Computed values

## the gas-phase dissociative ionization e⁻ + CF3CHF → CF3CF + H⁺ + 2 e⁻, parent molecule: 1,2,2,2-tetrafluoroethyl radical
ωB97M-V//ωB97X-D3(BJ) results
remark: not checked against measurements
thermochemical threshold Eth(0 K): 17.50 eV

## reaction CHBrI(g) + e⁻ → CHBr⁻(g) + I(g)
B2GP-PLYP-D3(BJ)//ωB97X-D3(BJ) results
remark: not checked against measurements
thermochemical threshold Eth(0 K): 0.99 eV

## the gas-phase dissociative ionization e⁻ + VOF3 → VF3⁺ + O + 2 e⁻
CCSD(T)//ωB97X-D3(BJ) results
remark: not checked against measurements; some of this molecule's thresholds have a large triples correction
thermochemical threshold Eth(0 K): 16.08 eV

## reaction GeBrI2(g) + e⁻ → GeI2⁻(g) + Br(g)
CCSD(T)//ωB97X-D3(BJ) results
remark: not checked against measurements
thermochemical threshold Eth(0 K): -0.29 eV

## F⁻ + PbF⁺ ion-pair channel of gas-phase PbF2 under electron impact
PBE0-D3(BJ)//ωB97X-D3(BJ) results
remark: not checked against measurements
thermochemical threshold Eth(0 K): 8.67 eV

## gas-phase ion-pair formation e⁻ + TeH(NHMe) → Te(NHMe)⁺ + H⁻ + e⁻
CCSD(T)//ωB97X-D3(BJ) results
remark: not checked against measurements; a ground state's spin is unsure
thermochemical threshold Eth(0 K): 9.53 eV

## gas-phase dissociative ionization e⁻ + HfCp2Me2 → HfCpMe2⁺ + Cp + 2 e⁻
r2SCAN-D4//ωB97X-D3(BJ) results
remark: not checked against measurements
thermochemical threshold Eth(0 K): 10.22 eV

## O⁻ + RuH⁺ ion-pair channel of gas-phase Ru(O)H under electron impact
PBE0-D3(BJ)//ωB97X-D3(BJ) results
remark: not checked against measurements; a ground state's spin is unsure
thermochemical threshold Eth(0 K): 11.69 eV